First-principles data

Calculations on an O atom (neighbours Ga at 1.85 Å (which has 3 O), Ga at 1.93 Å (4 O), Ga at 2.04 Å (5 O); 2.67 Å from the defect) at an O vacancy (charge +1; the missing O was bonded to 3 Ga; nearest metals Ga at 1.7 Å, Ga at 1.8 Å, Ga at 2.3 Å, Ga at 2.7 Å and Ga at 3.4 Å) in amorphous indium gallium oxide with an atomic In:Ga ratio of 1:5 with HSE06 on r2SCAN geometries (remark: not checked against measurements; a learned potential made the glass; the structure isn't a minimum in HSE06; this form is never the stable one in HSE06) yield a one-third of the trace of the ¹⁷O hyperfine tensor of -59.6 MHz, a principal ¹⁷O hyperfine coupling constant of smallest magnitude of -43.4 MHz, an intermediate-magnitude principal value of the ¹⁷O hyperfine tensor of -44.8 MHz and a ¹⁷O hyperfine tensor eigenvalue of greatest magnitude of -90.7 MHz.
With LAK on r2SCAN geometries, we obtain for an O atom (neighbours Zn at 1.92 Å (which has 4 O), Zn at 1.97 Å (4 O), Zn at 1.97 Å (4 O); 2.54 Å from the defect) at interstitial H (charge 0; as H on metal; nearest metals Zn at 1.8 Å, Zn at 1.8 Å, Zn at 2.0 Å, Zn at 2.6 Å and Ga at 2.8 Å) in amorphous gallium zinc oxide with an atomic Ga:Zn ratio of 1:2 (remark: a learned potential made the glass; the structure isn't a minimum in HSE06; this form is never the stable one in HSE06) a one-third of the trace of the ¹⁷O hyperfine tensor of -30.9 MHz, a principal ¹⁷O hyperfine coupling constant of smallest magnitude of -5.4 MHz, an intermediate-magnitude principal value of the ¹⁷O hyperfine tensor of -6.3 MHz and a ¹⁷O hyperfine tensor eigenvalue of greatest magnitude of -81.1 MHz.
With DFT (r2SCAN), we obtain for an O atom (neighbours Zn at 1.94 Å (which has 4 O), Zn at 1.98 Å (4 O), Zn at 2.08 Å (4 O), In at 2.13 Å (3 O); 4.25 Å from the defect) at an O vacancy holding one H (charge 0; as H on metal; the missing O was bonded to 2 In and 2 Zn; nearest metals Zn at 2.0 Å, In at 2.1 Å, In at 2.4 Å, Zn at 3.0 Å and Zn at 3.1 Å) in amorphous indium zinc oxide with an atomic In:Zn ratio of 1:3 (remark: not checked against measurements; a learned potential made the glass; this form is never the stable one in HSE06) a one-third of the trace of the ¹⁷O hyperfine tensor of -37.9 MHz, a principal ¹⁷O hyperfine coupling constant of smallest magnitude of -25.6 MHz, an intermediate-magnitude principal value of the ¹⁷O hyperfine tensor of -25.9 MHz and a ¹⁷O hyperfine tensor eigenvalue of greatest magnitude of -62.3 MHz.
Calculations on an O atom (neighbours Ga at 1.85 Å (which has 3 O), Ga at 1.87 Å (4 O), In at 2.13 Å (5 O); 3.13 Å from the defect) at an O vacancy holding one H (charge 0; as H on metal; the missing O was bonded to 2 Ga and 1 Zn; nearest metals Ga at 1.7 Å, Ga at 1.8 Å, Zn at 2.0 Å, Ga at 3.5 Å and Zn at 3.6 Å) in a-InGaZnO (In:Ga:Zn = 1:3:2) with HSE06 on r2SCAN geometries (remark: not checked against measurements; a learned potential made the glass; this form is never the stable one in HSE06) yield a one-third of the trace of the ¹⁷O hyperfine tensor of -55.9 MHz, a principal ¹⁷O hyperfine coupling constant of smallest magnitude of -44.4 MHz, an intermediate-magnitude principal value of the ¹⁷O hyperfine tensor of -45.1 MHz and a ¹⁷O hyperfine tensor eigenvalue of greatest magnitude of -78.2 MHz.
With HSE06 on r2SCAN geometries, we obtain for an O atom (neighbours Ga at 1.84 Å (which has 3 O), Zn at 1.95 Å (4 O), Zn at 2.09 Å (4 O), In at 2.56 Å (6 O); 3.19 Å from the defect) at an O vacancy (charge +1; the missing O was bonded to 1 Ga and 2 Zn; nearest metals Ga at 1.7 Å, Zn at 2.1 Å, Zn at 2.4 Å, Ga at 3.2 Å and Ga at 3.4 Å) in amorphous InGaZnO4 (remark: not checked against measurements; a learned potential made the glass; it may ionize in a larger cell; this form is never the stable one in HSE06) a one-third of the trace of the ¹⁷O hyperfine tensor of -55.0 MHz, a principal ¹⁷O hyperfine coupling constant of smallest magnitude of -43.7 MHz, an intermediate-magnitude principal value of the ¹⁷O hyperfine tensor of -44.5 MHz and a ¹⁷O hyperfine tensor eigenvalue of greatest magnitude of -76.9 MHz.
Calculations on an O atom (neighbours Ga at 1.85 Å (which has 3 O), Ga at 1.87 Å (4 O), In at 2.45 Å (5 O); 2.32 Å from the defect) at an O vacancy holding one H (charge 0; as H on metal; the missing O was bonded to 3 In and 1 Ga; nearest metals In at 1.8 Å, In at 2.4 Å, Ga at 2.5 Å, In at 3.5 Å and In at 3.6 Å) in a-InGaZnO (In:Ga:Zn = 2:1:1) with DFT (r2SCAN) (remark: not checked against measurements; a learned potential made the glass; this form is never the stable one in HSE06) yield a one-third of the trace of the ¹⁷O hyperfine tensor of -32.8 MHz, a principal ¹⁷O hyperfine coupling constant of smallest magnitude of -17.5 MHz, an intermediate-magnitude principal value of the ¹⁷O hyperfine tensor of -17.6 MHz and a ¹⁷O hyperfine tensor eigenvalue of greatest magnitude of -63.2 MHz.
With DFT (r2SCAN), we obtain for an O atom (neighbours Zn at 1.98 Å (which has 4 O), Zn at 2.01 Å (4 O), In at 2.15 Å (5 O), In at 2.33 Å (4 O); 3.18 Å from the defect) at an O vacancy (charge +1; the missing O was bonded to 1 In and 3 Zn; nearest metals Zn at 1.9 Å, Zn at 2.5 Å, In at 2.5 Å, Zn at 2.7 Å and Zn at 3.0 Å) in amorphous In-Zn oxide (In:Zn = 1:2) (remark: not checked against measurements; a learned potential made the glass; this form is never the stable one in HSE06) a one-third of the trace of the ¹⁷O hyperfine tensor of -81.0 MHz, a principal ¹⁷O hyperfine coupling constant of smallest magnitude of -63.0 MHz, an intermediate-magnitude principal value of the ¹⁷O hyperfine tensor of -63.0 MHz and a ¹⁷O hyperfine tensor eigenvalue of greatest magnitude of -117 MHz.
Calculations on an O atom (neighbours In at 2.09 Å (which has 4 O), In at 2.11 Å (5 O), Zn at 2.16 Å (4 O), In at 2.25 Å (6 O); 3.73 Å from the defect) at an O vacancy holding one H (charge 0; as H on metal; the missing O was bonded to 1 In and 2 Zn; nearest metals Zn at 1.8 Å, Zn at 1.8 Å, In at 2.6 Å, Ga at 3.3 Å and Ga at 3.7 Å) in a-InGaZnO (In:Ga:Zn = 1:2:1) with LAK on r2SCAN geometries (remark: not checked against measurements; a learned potential made the glass; this form is never the stable one in HSE06) yield a one-third of the trace of the ¹⁷O hyperfine tensor of -59.6 MHz, a principal ¹⁷O hyperfine coupling constant of smallest magnitude of -47.4 MHz, an intermediate-magnitude principal value of the ¹⁷O hyperfine tensor of -47.7 MHz and a ¹⁷O hyperfine tensor eigenvalue of greatest magnitude of -83.6 MHz.
Calculations on an O atom (neighbours Zn at 1.95 Å (which has 5 O), In at 2.09 Å (4 O), In at 2.21 Å (6 O); 2.86 Å from the defect) at an O vacancy (charge +1; the missing O was bonded to 3 In and 1 Zn; nearest metals In at 2.2 Å, In at 2.2 Å, Zn at 2.7 Å, In at 2.8 Å and Zn at 3.7 Å) in amorphous In-Ga-Zn oxide (In:Ga:Zn = 10:1:1) with DFT (r2SCAN) (remark: not checked against measurements; a learned potential made the glass; this form is never the stable one in HSE06) yield a one-third of the trace of the ¹⁷O hyperfine tensor of -70.0 MHz, a principal ¹⁷O hyperfine coupling constant of smallest magnitude of -50.0 MHz, an intermediate-magnitude principal value of the ¹⁷O hyperfine tensor of -52.0 MHz and a ¹⁷O hyperfine tensor eigenvalue of greatest magnitude of -108 MHz.
Calculations on an O atom (neighbours Ga at 1.88 Å (which has 4 O), Ga at 2.00 Å (5 O), Ga at 2.14 Å (6 O); 2.95 Å from the defect) at an O vacancy (charge +1; the missing O was bonded to 1 In and 1 Ga; nearest metals Ga at 1.9 Å, In at 1.9 Å, Ga at 2.7 Å, Zn at 3.0 Å and Ga at 3.6 Å) in a-InGaZnO (In:Ga:Zn = 1:4:1) with HSE06 on r2SCAN geometries (remark: not checked against measurements; a learned potential made the glass; this form is never the stable one in HSE06) yield a one-third of the trace of the ¹⁷O hyperfine tensor of -27.5 MHz, a principal ¹⁷O hyperfine coupling constant of smallest magnitude of -19.9 MHz, an intermediate-magnitude principal value of the ¹⁷O hyperfine tensor of -20.1 MHz and a ¹⁷O hyperfine tensor eigenvalue of greatest magnitude of -42.3 MHz.
Calculations on an O atom (neighbours Ga at 1.87 Å (which has 3 O), Zn at 2.01 Å (4 O), Zn at 2.01 Å (4 O), In at 2.14 Å (6 O); 2.82 Å from the defect) at an O vacancy (charge +1; the missing O was bonded to 2 Ga and 1 Zn; nearest metals Ga at 1.5 Å, Ga at 1.8 Å, Zn at 2.0 Å, In at 3.2 Å and Zn at 3.2 Å) in a-InGaZnO (In:Ga:Zn = 1:1:2) with LAK on r2SCAN geometries (remark: not checked against measurements; a learned potential made the glass; the structure isn't a minimum in HSE06; this form is never the stable one in HSE06) yield a one-third of the trace of the ¹⁷O hyperfine tensor of -37.5 MHz, a principal ¹⁷O hyperfine coupling constant of smallest magnitude of -25.0 MHz, an intermediate-magnitude principal value of the ¹⁷O hyperfine tensor of -25.2 MHz and a ¹⁷O hyperfine tensor eigenvalue of greatest magnitude of -62.4 MHz.
Calculations on an O atom (neighbours Zn at 2.02 Å (which has 4 O), Zn at 2.02 Å (4 O), Zn at 2.06 Å (4 O), In at 2.14 Å (4 O); 2.36 Å from the defect) at an O vacancy (charge +1; the missing O was bonded to 2 In and 2 Zn; nearest metals Zn at 1.9 Å, In at 2.0 Å, In at 2.1 Å, Zn at 2.3 Å and Zn at 3.1 Å) in amorphous In-Zn oxide (In:Zn = 1:1) with DFT (r2SCAN) (remark: not checked against measurements; a learned potential made the glass; it may ionize in a larger cell; this form is never the stable one in HSE06) yield a one-third of the trace of the ¹⁷O hyperfine tensor of -53.5 MHz, a principal ¹⁷O hyperfine coupling constant of smallest magnitude of -45.4 MHz, an intermediate-magnitude principal value of the ¹⁷O hyperfine tensor of -45.5 MHz and a ¹⁷O hyperfine tensor eigenvalue of greatest magnitude of -69.5 MHz.